DFT results

crystal & space group & system & functional & density of states within about 0.2 eV of the Fermi level [states/eV per atom] \\
\hline
cobalt palladium antimonide (CoPdSb$_{2}$) & P$\bar{3}$m1 & (10$\bar{1}$0) surface, 13.7 Å slab & r2SCAN+rVV10 & 0.587 \\
intermetallic NbCu$_{2}$ & I4/mmm & (100) surface, 4.1 Å slab & r²SCAN & 0.868 \\